Compound & Symmetry & Theory & Remark & Alloy formation enthalpy from the Pmmn parent compounds Au$_{3}$In and Au$_{3}$Sb [meV atom⁻¹] \\
\hline
gold indium antimonide Au$_{6}$InSb & Pmm2, No. 25 & HSE03 & doubtful: it includes the strain energy of another functional's geometry & -4.472 \\